Computed values

B/P co-doped amorphous silica (3 B and 2 P per 14 Si, Si28B6P4O75 supercell), reaction P-O + H2 → P-H + H-O of one molecule with one P-O bond, at one 1.57 Å bond picked for a low product, with the attacked P bonded to 4 O, and the leaving O to 1 P and 1 Si at an angle of 163° to the bond, before the molecule comes; r2SCAN+rVV10 (remark: the glass is a bond-switching model); atoms-in-molecules (AIM) charge on the P undergoing attack 3.77 e; net Bader charge on the departing O -1.61 e
Ge, substitutional Se impurity (Se_Ge), neutral charge state; HSE06 (remark: rough, as its electronic state depends on the k-points; the force constants are rough); force constant k of the Se–Ge stretch (4 nearest Ge atoms) 2.6 eV/Å²
amorphous InGaZnO4, O atom (bonded to 2 In and 1 Ga; 2.96 Å from the defect) at an O vacancy holding one H (charge -1; as H on metal; the missing O was bonded to 3 In and 1 Zn; nearest metals Zn at 1.5 Å, Zn at 1.7 Å, Zn at 1.8 Å, Zn at 2.4 Å and Zn at 3.2 Å); r²SCAN (remark: such values missed their lab check; a learned potential made the glass; metals trap two of the electrons, and in HSE06 such forms are almost never as stable as charge +1; includes a lasting rearrangement of the glass); ¹⁷O C_Q 3.20 MHz; EFG tensor asymmetry 0.20
monoclinic Ga2O3, Zn at the Ga position (Zn_Ga), tetrahedral Ga position, defect charge -1, defect conc. 1E20/cm³, carrier–phonon scattering omitted, directional avg.; PBEsol (partly with r2SCAN force constants) + T-matrix and Boltzmann transport (remark: the same calculation in r2SCAN missed its lab check on dopants that give free carriers; the defect's scattering is probably a little low); LTC at 300 K with the defect modelled solely by changes in interatomic force constants 16.0 W/(m·K)
reaction Ru(C2H5)Cp(CO)2* → Ru(cyclo[CCHCHCHCH])(C2H5)(CO)2* + H* on Ru(0001); optB88-vdW//rev-vdW-DF2 (remark: this method puts whole depositions too far uphill; a ligand is bound by another atom than usual); ΔEr (each adsorbed species calculated separately) -1.45 eV
isolated F⁰–Ti⁰ atom pair, lowest-energy state found, zero impact parameter, as a function of c.m. collision energy; scalar-relativistic MP2 (remark: not checked against measurements); minimum internuclear distance at a collision energy of 1 eV 1.292 Å; minimum internuclear distance at a collision energy of 3 eV 1.250 Å; minimum internuclear distance at a collision energy of 10 eV 1.148 Å; minimum internuclear distance at a collision energy of 30 eV 0.982 Å; minimum internuclear distance at a collision energy of 100 eV 0.754 Å; minimum internuclear distance at a collision energy of 300 eV 0.570 Å
Cl/Si(100)-(2×1) with Cl-Si-Si-Cl dimers, etch step (*O)(*Si)(*SiCl)SiCl + Cl2(g) → (*O)(*Si)SiCl2 + *SiCl2 (Cl2 breaking the Si-Si dimer bond; O inserted in one of its back bonds), supercell cross-section 1.18 nm²; HSE06-D3(BJ)//r2SCAN+rVV10 (remark: not checked against measurements); reactant adsorption energy (negative if bound) -0.21 eV
non-crystalline In–Ga–Zn oxide with [In]:[Ga]:[Zn] = 2:2:1, In atom (neighbours O at 2.02, 2.09, 2.21, 2.30, 2.32 and 2.34 Å; nearest metal Ga at 3.04 Å; 2.71 Å from the defect) at interstitial H (charge +1; as a hydroxyl; nearest metals In at 2.3 Å, In at 2.6 Å, In at 2.7 Å, In at 2.7 Å and Ga at 3.0 Å); r²SCAN (remark: not checked against measurements; a learned potential made the glass; includes a lasting rearrangement of the glass; without the cell's charged background, about 0.2 eV higher per unit of positive charge; with the core hole its sign may differ); initial-state contribution to the In 1s binding energy shift from the average over In atoms in the defect-free film 0.09 eV; initial-state In 1s core-level shift (CLS) from the same atom's binding energy in the pristine structure 0.35 eV
dissociation of adsorbed AlH(CH3)Cl into Al(CH3)Cl* and H* on Al-terminated RuAl(100); harmonic transition-state theory on RPBE//rev-vdW-DF2; log₁₀ of the forward rate constant kf (s⁻¹) at 200 °C 4.3; log₁₀ of the forward rate constant kf (s⁻¹) at 300 °C 5.9; log₁₀ of the forward rate constant kf (s⁻¹) at 400 °C 7.1; common logarithm of the rate constant of the back reaction in s⁻¹ per site, at 300 °C and unit coverages 11.2; log10 of the reactive sticking coefficient at 300 °C 0.0
β-Si3N4(0001) with 6.0 NH2 and 6.0 NH per nm², band of the bend of NH bonded to two Si (the higher in wavenumber of 2 such; one mode per cell) at the reacting site before the step N-H* + Hf(NMe2)4 → N-Hf(NMe2)3* + HNMe2, 1.5 nm² cell; rev-vdW-DF2 (remark: such values missed their lab check in r2SCAN+rVV10); harmonic frequency ω 1199 1/cm
polar orthorhombic (Pca21) HfO2 with Ba on 3.12% of the cation sites and compensating vacancies on 1.56% of the O sites, (001) film at +1% biaxial strain, one quasi-random Hf31BaO63 cell, single domain, axis 1 the long one and 3 along the polarization as counted from fluorite; r2SCAN+rVV10; electronic (clamped-ion) part of the piezoelectric coefficient e33 0.56 C/m2; e33 − e33^(0), with e33^(0) the clamped-ion term -2.26 C/m2; elastic stiffness coefficient C33, clamped-ion contribution 429 GPa
gaseous Ni(MeCp)(allyl)⁺, doublet, rearranged, cation of: (allyl)(methylcyclopentadienyl)nickel; ωB97X-D3(BJ); shortest Ni–C distance 2.122 Å
Cu(111) (clean surface), acetylacetone (enol) adsorbed, surface cell area 0.88 nm², p = 10 Pa; transition-state theory on optB88-vdW//r2SCAN+rVV10 (remark: not checked against measurements); log10 of the equilibrium fractional coverage by the intact molecule at 250 °C, ignoring reactions -6.3
otherwise H-saturated Si(001)(2×1) containing SB steps without rebonding, reaction CH3* + H* → CH4(g) (recombinative desorption) at two neighbouring atoms of a step's edge (Ge-CH3 and Ge-H), periodic surface cell, 4.73 nm²; rev-vdW-DF2//r2SCAN+rVV10 (remark: r2SCAN+rVV10 missed its lab check on barriers; a spin crossing wasn't calculated; a state with two lone dangling bonds may have a lower, spin-polarized form; its electronic state is in doubt); ΔE‡_rev (adsorbed products) 1.20 eV
W(NtBu)2(NMe2)2 adsorbed on bare α-Al2O3(0001), molecular adsorbate, areal density 0.73 nm⁻²; r2SCAN+rVV10; adsorption-induced deformation energy of the surface 1.60 eV; E_def(adsorbate) 3.64 eV; interaction energy of the strained adsorbate and surface in the distortion/interaction analysis -9.21 eV; nonlocal correlation contribution to the adsorption energy (dispersion) -1.20 eV
alpha-quartz SiO2 [P3221], Ga on Si's site next to S on O's site, charge -1, atom: O with 1 Si at 1.58 Å and 1 Ga at 1.82 Å, 1.8 Å from the defect; r²SCAN; ground-state partial charge on oxygen from Bader analysis -1.50 e; Δq_Bader(O) relative to the pristine bulk 0.13 e
aluminum on the Ni sublattice at the Σ3 (112)[1-10] symmetric tilt grain boundary in NiAl with the CsCl structure, segregant areal density 2.49 nm^-2; r²SCAN; minimum Al-Ni distance 2.37 Å; min. Al-Al interatomic distance, d_min 2.56 Å; change in grain boundary normal expansion with respect to the clean boundary 0.09 Å
anatase cell of 8 TiO2 units with 3 of its titanium atoms replaced by germanium, P2, one SQS, σij = 0; r2SCAN+rVV10 (remark: not checked against measurements); shortest lattice parameter 3.739 Å; intermediate unit-cell length 3.739 Å; largest of the lattice constants a, b and c 9.429 Å; V/Z 32.96 Å3; largest atomic shift from an ideal position 0.09 Å
TiN(100) (clean surface), dicarbonyl(methylcyclopentadienyl)(nitrosyl)molybdenum adsorbed on a full inhibitor layer of acetylacetone (enol) (bound by Hacac → C5H7O2* + ½ H2; 3.4 per nm²), simulation cell cross-section 1.78 nm²; r2SCAN+rVV10 (remark: not checked against measurements; its electronic state is in doubt); energy of molecular adsorption, with negative values meaning bound -0.54 eV
single Sn atom on freestanding pristine monolayer WSe2 in the 1H phase; r2SCAN+rVV10 (remark: not checked against measurements; assumes that the spin changes freely); ΔE‡ for passage through the sheet, relative to the landing site 4.93 eV
gas-phase dissociative electron attachment e⁻ + GaMe2(OAc) → GaMe(OAc)⁻ + CH3; r2SCAN-D4//ωB97X-D3(BJ) (remark: not checked against measurements); thermodynamic energy threshold E_thr at 0 K 1.71 eV
atomic N adsorbed on clean Ir(111), adsorbate density 0.98 nm^-2; RPBE (remark: the same calculation in r2SCAN+rVV10 missed its lab check); adsorption energy (negative if bound) -4.92 eV; E(adsorbate/surface) − E(surface) − ½E(N2) 0.14 eV
O3 adsorbed on bare Pd(111), coverage 0.95 per nm², intact; vdW-DF2 (remark: at best metastable, as a reacted form is lower in r2SCAN+rVV10); closest bonding distance of adsorbate O to surface Pd 2.07 Å
H substituting for S in free-standing monolayer 1T-SnS2; dielectric-dependent range-separated hybrid r2SCAN; stable charge state at midgap Fermi level 1 e; most positive stable charge state 1 e; most negative thermodynamically stable charge -1 e
the product complex of the gas-phase ligand exchange MoOF4 + AlI3 → MoOF3I + AlFI2, singlet; ωB97X-V; Mo-F bond length (bond that breaks during the reaction) 2.26 Å; bond order (Mayer) of the Mo–F bond broken on going from reactants to products 0.29; Al-I bond length (bond that breaks during the reaction) 5.06 Å; bond order (Mayer) of the Al–I bond broken on going from reactants to products 0.00; molybdenum–iodine distance for the bond that the reaction forms 2.57 Å; bond order (Mayer) of the Mo–I bond formed on going from reactants to products 1.35
Mn on free-standing 1L h-BN with a single-ring hexavacancy; r2SCAN+rVV10 (remark: this method missed its lab check); binding energy at the most stable site, relative to the free atom (positive = bound) 5.04 eV; energy of the Mn atom at its global minimum site, bulk Mn as reference -1.58 eV; energy relative to an adatom on the pristine sheet at its deepest site -4.87 eV
Nb3Br8 [#166]; optB88-vdW//rev-vdW-DF2 (remark: not checked against measurements; open d shells are described poorly without a U); heat of formation at 298 K from solid niobium and Br2 gas at 1 bar, with harmonic phonons -1.245 eV/atom
the reaction cyclo[C(CH2CH3)(SiCl)CHCHCHCH]* → cyclo[C(CH2CH3)(Si)CHCHCHCH]* + Cl* on Ni-terminated δ-Ni2Si(100) (axes b < a < c); r2SCAN+rVV10//rev-vdW-DF2 (remark: not checked against measurements); ΔEr (each adsorbed species calculated separately) -0.70 eV
gaseous ScHCl2, name: dichlorohydridoscandium; ωB97M-V//ωB97X-D3(BJ); H 1s component of the MO emptied upon vertical ionization 65 %; Sc 3d component of the MO emptied upon vertical ionization 13 %; Sc 4s component of the MO emptied upon vertical ionization 9 %; Cl 3p component of the MO emptied upon vertical ionization 7 %; hole-orbital weight outside the occupied free-atom shells (vertical ionization) 6 %; hole-orbital RMS radius (vertical ionisation) 1.3 Å
gas-phase dissociative electron attachment e⁻ + GaCl(NEt2) → GaCl⁻ + NEt2; B2GP-PLYP-D3(BJ)//ωB97X-D3(BJ) (remark: not checked against measurements); thermodynamic energy threshold E_thr at 0 K 0.76 eV
interstitial Ni atom in OSG (SiCOH) with two methyl groups per three Si atoms, defect charge +2, EF at mid-gap, mean over cells (lowest-energy site in each); r²SCAN (remark: not checked against measurements; the glass is a bond-switching model); solution energy with respect to elemental bulk Ni 4.65 eV; solution energy relative to a free Ni atom 0.06 eV
dissociative electron ionisation of an isolated CF3CH2CH3 molecule giving neutral CF3CH2CH2, H⁺ and 2 outgoing electrons, parent molecule: 1,1,1-trifluoropropane; PBE0-D3(BJ)//ωB97X-D3(BJ); thermodynamic energy threshold E_thr at 0 K 17.84 eV